Simulation summary

DFT-r2SCAN run on TcV (Pm-3m) finished: magnetic moment = 0.00 μB per atom
diffusion Monte Carlo on cohesion (with LDA's fixed nodes, against r2SCAN+rVV10) run on Be2CNSc (P3m1) finished: correction by diffusion Monte Carlo to the cohesive energy = -0.33 eV per atom